Calculated properties

a-InGaZnO4, O atom (neighbours Zn at 1.87 Å (which has 4 O), Zn at 2.01 Å (4 O), Zn at 2.07 Å (6 O), In at 2.14 Å (6 O); 2.59 Å from the defect) at interstitial H (charge 0; as H on metal; nearest metals Zn at 1.9 Å, In at 2.7 Å, Ga at 2.9 Å, Ga at 3.2 Å and In at 3.2 Å) | LAK on r2SCAN geometries (remark: a learned potential made the glass; the structure isn't a minimum in HSE06; this form is never the stable one in HSE06) | ¹⁷O a_iso: -18.0 MHz | smallest-magnitude principal value of the ¹⁷O hyperfine tensor: -9.5 MHz | ¹⁷O hyperfine coupling Ayy (intermediate-magnitude principal value): -9.7 MHz | ¹⁷O HFC tensor principal value of greatest magnitude: -34.7 MHz